[GGA-PBEsol] rhombohedral Sc3Y2N5 in R-3m: density = 5.119 g/cm³, ⟨dNN⟩ = 2.298 angstrom, length of lattice vector a = 3.275 angstrom, unit-cell parameter c = 40.09 angstrom, mean bond length between the Y site and its 6 nearest neighbours = 2.372 angstrom
[SevenNet-l3i5 (machine-learned potential)] orthorhombic MnFe2Pd4Ni5 in Pmm2: E_f = -0.06 eV atom⁻¹
[GGA-PBEsol] rhombohedral InGaNSb in R3m, (0001) plane strained biaxially by +1%: average volume per atom = 21.6 Å³/atom
[GGA-PBEsol] MoWB8 in C2/m, -1.2% uniaxial strain along [001]: electronic density of states near the Fermi level (within about 0.2 eV) = 0.092 states/eV per atom, strain energy per atom = 2.479 meV per atom, longitudinal stress in uniaxial tension (+) or compression (−) = -7.864 GPa
[DFT-LDA] orthorhombic tin dioxide in Pbcn, in the unit cell of TiO2: hole effective mass (harmonic mean over directions) = 1.761 m0
[r²SCAN] trigonal In2GaAs3 in P3m1: density = 5.452 g/cm³, ⟨dNN⟩ = 2.547 angstrom, length of lattice vector a = 4.218 angstrom, unit-cell parameter c = 10.36 angstrom, mean bond length between the As site and its 4 nearest neighbours = 2.586 angstrom
[optB88-vdW] titanium dioxide-II in Pbcn, +0.8% [001] uniaxial strain (remark: doubtful: the differences between the cells may be largely numerical noise or rounding): electron effective mass m* = 2.05 m0; vs measured: unstrained TiO2 (anatase, I41/amd): electron mass 1 m_e (single crystal)
[rVV10] trigonal ScGe2InTe5 in P3m1, (0001) plane strained biaxially by +1%: relative change in the (0001) interplanar spacing = -0.853 %